Formula, Case, Method, Remark, Shortest nonbonded distance from adsorbate N to surface Ge [Å], Largest change in N-O bond length on adsorption [Å]
"NO adsorbed on Ge(100)-(2×1), with one Cl on each dimer atom", "coverage 0.78 per nm², intact", r²SCAN+rVV10, "at best metastable, as a reacted form is lower in r2SCAN+rVV10", 2.93, -0.002